First-principles data

Formula; Symmetry; Case; Theory; Remark; Result
monoclinic HfO2; P21/c; Mg on Hf's site next to Ti on Hf's site, charge -1, spin 1/2, about C1 symmetry, nucleus: Ti with 7 O at 1.78 to 2.40 Å, part of the defect, 4.2 Å from the atom with the most spin; DD-PBE0 on HSE06 geometries; this charge is never the stable one; Voronoi spin population of the atom 0.000 electrons
near-interfacial V_O defect with one H atom added, a-HfO2 on a-Al2O3; -; distance from interface 1 into the amorphous Al2O3: 0.1 Å; r2SCAN; "one site in one model; a lower structure may be missing; the passivant doesn't stay bonded at the defect; its depth differs with its charge; not checked against measurements"; hydrogen binding energy with respect to interstitial H 4.6 Å into amorphous Al2O3 (positive = bound), Fermi level at the valence-band maximum of amorphous HfO2 0.49 eV
amorphous gallium zinc oxide with an atomic Ga:Zn ratio of 1:5; -; "O atom (bonded to 4 Zn; 3.52 Å from the defect) at interstitial H (charge -1; as a hydroxyl; nearest metals Zn at 2.3 Å, Zn at 2.3 Å, Zn at 2.4 Å, Zn at 2.6 Å and Zn at 2.9 Å)"; HSE06 on r2SCAN geometries; "such values missed their lab check; a learned potential made the glass; it may ionize in a larger cell; metals trap two of the electrons, and in HSE06 such forms are almost never as stable as charge +1; includes a lasting rearrangement of the glass"; C_Q(¹⁷O) -1.76 MHz
gas-phase reaction of Al(CH3CH(CH3)O)(CH3)2 with CH3OH to form Al(CH3O)(CH3)2 and CH3CH(CH3)OH; -; -; transition-state theory with Eckart tunneling on ωB97M-V//ωB97X-D3(BJ); "this method missed its lab check on rates; overstated, as the saddle lies below the reactants"; "log10 of the bimolecular rate constant in cm³/(molecule·s) at 100 °C (high-pressure limit) -9.6; log10 of the bimolecular rate constant in cm³/(molecule·s) at 200 °C (high-pressure limit) -9.6; log10 of the bimolecular rate constant in cm³/(molecule·s) at 300 °C (high-pressure limit) -10.0; log10 of the bimolecular rate constant in cm³/(molecule·s) at 400 °C (high-pressure limit) -10.6"
N-incorporated SiO2 on the polar surfaces of 4H-SiC; -; "C atom (bonded to 3 Si at 1.80 to 1.85 Å; 1.6 Å from the defect's centre; 0.9 Å into the 4H-SiC from the interface at the C face (000-1) of 4H-SiC) at interstitial H (charge -1; 0.5 Å into the amorphous SiO2 from the interface at the C face (000-1) of 4H-SiC) in a stack"; PBEsol ΔSCF on HSE06 geometries; "atoms' shifts narrowly missed their lab check; one small model of the interface; its carriers may lie in a trap of the stack's own; the H stays a proton, with its electrons on the stack's own atoms"; "C 1s XPS chemical shift from the mean binding energy in the defect-free 4H-SiC interior -1.32 eV; ΔE_init(C 1s) relative to the mean binding energy inside defect-free 4H-SiC -1.39 eV; C 1s final-state shift with respect to the mean line in the interior of pristine 4H-SiC 0.07 eV"
interstitial C at the Σ3 (112)[1-10] symmetric tilt grain boundary in fluorite CoSi2; -; one solute atom per 1.04 nm²; RPBE; "not checked against measurements; it's nearly two separate defects in one place"; segregation energy from its most stable form, which pushes one Co off its site into an interstice, in bulk CoSi2 (negative if bound) (most stable site) -0.75 eV
hexagonal La2O3; P-3m1; Al on La's site next to a vacancy of O, charge +1, spin 1/2, on the O site with 6 La at a mean 2.73 Å, about Cs symmetry, nucleus: La with 7 O at 2.35 to 2.77 Å, 3.82 Å from the atom with the most spin, mean of 2 alike; r2SCAN on HSE06 geometries; -; Voronoi spin population of the atom 0.001 electrons
amorphous In-Ga-Zn-O (In:Ga:Zn = 2:1:1); -; metal atom (of those within 4 Å) whose 1s level changes most at an O vacancy (charge +2); LAK on r2SCAN geometries; "such values missed their lab check; a learned potential made the glass; most sites include a lasting rearrangement of the glass"; "mean absolute ⁷¹Ga quadrupolar coupling constant C_Q over 5 sites where that atom is Ga 25.7 MHz; ⁷¹Ga QCC magnitude (C_Q), min. of 5 sites where the metal is Ga 12.1 MHz; ⁷¹Ga QCC magnitude (C_Q), max. of 5 sites where the metal is Ga 39.7 MHz; 1σ width of the distribution of ⁷¹Ga quadrupolar coupling magnitudes C_Q over 5 sites where that atom is gallium 12.5 MHz"
solid Os(C20H28) (C20H28 has SMILES CC(C)(C)C([c-]1cccc1)C([c-]1cccc1)C(C)(C)C); -; molecular crystal, space group Pbca, 8 formula units per primitive cell, hypothetical packing copied from the Ru analogue; rev-vdW-DF2; "this method missed its lab check on differences between like compounds; this functional's sublimation energies depend on the pseudopotentials"; "sublimation energy at 0 K without ZPE 131.6 kJ/mol; subl. enthalpy (298 K, ΔE_static − 2RT approximation) 126.7 kJ/mol; cohesive energy of the crystal relative to unrelaxed molecules 133.7 kJ/mol; energy change on relaxing an isolated molecule from its crystal geometry -2.0 kJ/mol"
clean AlN(000-1)-2×2 with Al adatoms; -; "reaction N2H4(g) → NH2* + NH2* (dissociative adsorption; NH2 goes to the Al adatom and NH2 to the N rest atom) at an adatom and the nearest rest atom (bare Al and bare N), 1.00 nm² cell"; r2SCAN+rVV10; -; "N-Al bond length of the newly formed bond in the product 1.79 Å; new N-N bond length in the product 1.49 Å"
monoclinic (P21/c) HfO2 with Mg on 3.12% of the cation sites, compensating vacancies on 1.56% of the O sites and uncompensated vacancies on 1.56% of the O sites; -; stress-free, one quasi-random Hf31MgO62 cell; HSE06 on r2SCAN+rVV10 geometries; not checked against measurements; relative energy with respect to the ferroelectric Pca2_1 phase -62.3 meV per formula unit
HfZrO4 (HZO); Pc; Si_Hf defect, spin state with total moment 1 μB for defect charge -1 and 0 μB for defect charge -2; r2SCAN + one-dimensional multiphonon theory with HSE06 coupling; "a lower electronic state was found; such values missed their lab check badly, and real capture can be far faster"; direct non-radiative multiphonon capture cross-section for electrons at 300 K, defect initially in charge state -1 6.9e-19 cm²
GaN(10-10) with 1 ML NH2 atop surface Ga and 1 ML H atop surface N (one per site); -; band of the N-H stretch of hydrogen-bonded NH2 bonded to Ga (one mode per cell) at the reacting site after the step N-H* + SiMe3(NMe2) → N-SiMe3* + HNMe2, slab model with a cell area of 1.0 nm²; r2SCAN+rVV10; the product may have lower forms; "harmonic wavenumber 3389 cm⁻¹; harmonic freq. (deuterated, H → D) 2458 cm⁻¹"
C at the Σ3 (110) twist grain boundary in bcc W; -; interstitial, 4.69 solute atoms per nm²; PBEsol + SOC + Landauer transport; "the same calculation in r2SCAN missed its lab check on pure metals' clean boundaries; the functionals differ widely on the added resistance; may not be converged"; "excess specific resistance relative to the clean boundary -0.090 fΩ m²; RA product 1.56 fΩ m²; R̄ 53.9 %; area-normalised Landauer conductance, G/A 0.3458 ×10¹⁵ S/m²"
amorphous gallium zinc oxide with an atomic Ga:Zn ratio of 1:1; -; "H atom (neighbours Ga at 1.65 Å (which has 3 O), Zn at 1.78 Å (3 O); nearest O at 2.78 and 2.88 Å) at an O vacancy holding one H (charge +1; as H on metal; the missing O was bonded to 2 Ga and 1 Zn; nearest metals Zn at 1.9 Å, Ga at 2.0 Å, Ga at 3.1 Å, Zn at 3.3 Å and Zn at 3.5 Å)"; HSE06 on r2SCAN geometries; "such values missed their lab check, which had only other elements; a learned potential made the glass"; "electric quadrupole coupling constant C_Q of the ²H nucleus 0.074 MHz; EFG tensor asymmetry 0.24"
pristine (0001) facet of α-phase Al2O3; -; W atom (bonded to O and 4 Cl, and to O of the surface) of intact adsorbed WOCl4, 0.73 nm⁻² coverage; PBEsol ΔSCF on r2SCAN+rVV10 geometries; "not checked against measurements; partly dissociated, with a bond stretched by over 18%; at best metastable, as a reacted form is lower; a bond of the surface opens; less sure, as electrons probably drifted into a level that the hole pulls down; less sure for a transition metal in a compound"; ΔE_b(W 4f7/2) relative to the W site with bonds to O and 4 Cl in an isolated WOCl4 molecule -1.67 eV
cubic indium phosphide; F-43m; Nb_In defect, most stable geometry for each charge state; HSE06; -; "thermodynamic transition level ε(+2/+1) relative to the valence band maximum at a hydrostatic volumetric strain of -1.5% 0.225 eV; thermodynamic transition level ε(+2/+1) relative to the valence band maximum at a hydrostatic volumetric strain of +1.5% 0.268 eV; (+2/+1) transition level above the valence band maximum under -2% biaxial (001) in-plane strain, for the lowest-energy orientation 0.124 eV; (+2/+1) transition level above the valence band maximum under +2% biaxial (001) in-plane strain, for the lowest-energy orientation 0.136 eV; CTL (+2/+1) from the valence band edge at -1% strain, [110] uniaxial loading, most favourable orientation 0.182 eV; CTL (+2/+1) from the valence band edge at +1% strain, [110] uniaxial loading, most favourable orientation 0.218 eV"
β-Si3N4(0001) with surface densities of 6.0 nm⁻² for OH and 6.0 nm⁻² for NH; -; ordered monolayer of the aminosilane C10H16F9NSi (O-H* + R-SiMe2(NMe2) → O-SiMe2R* + HNMe2, R = 1H,1H,2H,2H-perfluorohexyl), areal density 2 nm⁻², 1-molecule supercell; r2SCAN+rVV10 on rev-vdW-DF2 geometries; "not checked against measurements; the uncoated surface has a lower, rebuilt form"; energy of reaction per attached molecule starting from the unfunctionalised substrate and the gas (negative if downhill) -1.23 eV
gaseous MoOCl(NMe2); -; name: chloro(dimethylamido)oxomolybdenum; G0W0@ωB97X-D3(BJ)//ωB97X-D3(BJ); "not checked against measurements; a ground state's spin is unsure"; ionization energy of occupied level 25, counted from the highest, degenerate levels grouped 28.2 eV
Al(C2H5)Cl2 adsorbed on Al/Cu-terminated θ-CuAl2 (101) slab; -; -; optB88-vdW//rev-vdW-DF2; the same calculation in rev-vdW-DF2 missed its lab check on binding energies; "harmonic-oscillator adsorption free energy at 10 Pa, 200 °C -0.22 eV; harmonic-oscillator adsorption free energy at 10 Pa, 300 °C 0.04 eV; harmonic-oscillator adsorption free energy at 10 Pa, 400 °C 0.31 eV"
bixbyite indium oxide; -; (Ga_In + N_O) complex, charge +1, on the In site with 6 O at 2.13 to 2.23 Å, atom: Ga with 1 N at 1.92 Å and 5 O at 1.96 to 2.36 Å, part of the defect; HSE06 ΔSCF on r2SCAN geometries; such values missed their lab check, which had only other elements; Ga 2p core-level shift with respect to Ga_In in the 0 charge state 0.30 eV
SiC (silicon carbide); F-43m; H interstitial at the perfect screw (0°) dislocation, Burgers vector 1/2⟨110⟩, line along ⟨110⟩, core structure: glide set, reconstructed with a double period, one defect per 12.3 Å of line; HSE06 on r2SCAN geometries; not checked against measurements; "ground-state charge of the core-segregated defect with E_F at the middle of the band gap 1 e; ground-state charge of the defect in bulk material away from the dislocation, E_F at the middle of the band gap 1 e; charge transition level ε(+1/0) at the dislocation core, relative to the bulk VBM 1.63 eV; charge transition level ε(0/-1) at the dislocation core, relative to the bulk VBM 2.02 eV; +1/-1 charge-state transition energy in the bulk crystal, away from the dislocation, referenced to the bulk valence band edge 1.75 eV"
Cl on N's site beside a vacancy of N in free-standing monolayer h-BN; -; -; rev-vdW-DF2; "the conduction band edge is a weakly bound state; such values missed their lab check"; "E_c − ε(+1/+2) 6.44 eV; E_c − ε(0/+1) 3.72 eV; E_c − ε(-1/0) 1.56 eV"
rhombohedral lanthanum aluminate; -; Si_i defect; r2SCAN with HSE06 band edges; "a lower state may be missing; an unsure finite-size correction; a charge may not be stable"; "zero-phonon line (ZPL) for hole capture at q = +3 3.11 eV; Franck-Condon shift d_FC for capture of a hole by a center of charge +3 1.92 eV; mean phonon energy ħω for hole capture at q = +3 49 meV; ΔE_b (classical, nonradiative hole capture, q = +3) 0.18 eV; spectral width of the emission at T = 300 K (h⁺ capture, initial q = +3) 0.84 eV"
F on O's site in amorphous Ga-Zn oxide (Ga:Zn = 2:1); -; at an O site originally bonded to Ga at 1.81 Å, Ga at 1.88 Å, Zn at 1.99 Å; DD-PBE0; "a learned potential made the glass; not checked against measurements; one site in one model; one of its charges may have a lower form; includes a lasting rearrangement of the glass"; E_c − ε(-1/+1) 0.40 eV
InGaZnO4 (IGZO); P2/m; (Li_Zn + Mg_Zn) complex, Ga and Zn ordered in rows, charge +1, spin 1, about Cs symmetry, nucleus: Mg with 5 O at 1.97 to 2.17 Å, part of the defect, 4.11 Å from the atom with the most spin; HSE06; -; "²⁵Mg quadrupolar coupling constant C_Q -2.24 MHz; asymmetry parameter of the electric-field-gradient (EFG) tensor 0.74; Voronoi spin population of the atom 0.000 electrons"
O vacancy in the interfacial region of orthorhombic HfO2(100) on amorphous SiO2; -; 2-coordinated site (all Si) in amorphous SiO2, 1.9 Å away from interface 1; HSE06; one site in one model; "spin-only total magnetic moment of the supercell, charge state 0 0.00 μ_B; smallest Si-Si interatomic distance across the vacant site (charge state 0) 2.39 Å"
clean (001)-oriented C54 TiSi2 surface; -; "N atom (in C6H18N3Ti; bonded to 2 C and Ti) of reacted TiCp(NMe2)3 (split into C6H18N3Ti (on Si and Ti) and C5H5 (on Ti)), 0.64 nm⁻² coverage"; r2SCAN on r2SCAN+rVV10 geometries; "the thin slab distorts; the surface is metastable, as it has a lower form; other products may be lower"; atoms-in-molecules (AIM) charge on N in the ground state -1.23 e
Ti; P63/mmc; free-standing 1.39 nm thick (0001) film, 6 atomic layers, 300 K, current along [1-100]; r2SCAN; "not checked against measurements; magnetic here, unlike the bulk, perhaps spuriously; functionals differ widely on its moments"; "ballistic-limit G/W 9.78 G₀/nm; conductance per unit cross-section in the ballistic limit 0.545 ×10¹⁵ S/m²; specific ballistic conductance (G/A) divided by its bulk value 0.916; σ/σ_bulk in the constant relaxation time approximation with τ = τ_bulk 0.798; G↑/(G↑ + G↓) in the ballistic limit (↑ = majority spin) 59 %"
cubic Sc2O3; Ia-3; interstitial H, net spin 1 μB at charge 0 and 0 μB at charge -1; HSE06; "one charge is never the lowest (negative U); such values missed their lab check"; FWHM at 0 K of the luminescence from electron capture by a centre of charge 0 0.68 eV
amorphous In-Ga-Zn-O (In:Ga:Zn = 1:4:1); -; "O atom (bonded to 2 Ga and 1 Zn; 3.37 Å from the defect) at interstitial H (charge +1; as a hydroxyl; nearest metals Ga at 2.4 Å, Zn at 2.5 Å, In at 2.6 Å, In at 2.8 Å and Zn at 3.4 Å)"; r2SCAN; "not checked against measurements; a learned potential made the glass; without the cell's charged background, about 0.2 eV higher per unit of positive charge; with the core hole its sign may differ"; "O 1s BE shift (initial state only) vs. mean O BE of the defect-free film 0.20 eV; change in the atom's initial-state O 1s binding energy on introducing the defect 0.11 eV"
reaction Co(CH2CHCH2)(CO)3* → Co(CH2CHCH2)(CO)2* + CO* on Co/Si-terminated CoSi(100) precovered with 2.6 CH2CHCH2 per nm²; -; periodic surface cell of 1.56 square nanometres; optB88-vdW//rev-vdW-DF2; "the same calculation in rev-vdW-DF2 missed its lab check on clean surfaces' barriers; the barrier may be too high, as the path starts above the reactants' lowest state; any barrier to entering the layer is left out"; apparent activation barrier, referenced to the gas-phase reactant -0.66 eV